First-principles data

Compound & Space group & Functional & Static dielectric constant κ \\
\hline
La3CuSnSe7 & P63 & r2SCAN and r2SCAN+rVV10 & 16.8 \\
AgSnF$_{6}$ & P$\bar{1}$ & PBEsol+U & 6.1 \\
Sr3Al3N5 & P-1 & r²SCAN & 15.0 \\
lanthanum oxyselenide & P$\bar{3}$m1 & r²SCAN & 16.1 \\